Simulation summary

GaAs, Pd at the Ga position by DFT-r2SCAN -> d$_{NN}$(Pd–As) at q = 0 2.43 Å, Pd off-site displacement, q = 0 0.05 Å, d$_{NN}$(Pd–As) at q = -2 2.41 Å, Pd off-site displacement, q = -2 0.03 Å
InAs, Pd at the In position by DFT-HSE06 -> d$_{NN}$(Pd–As) at q = 0 2.46 Å, Pd off-site displacement, q = 0 0.05 Å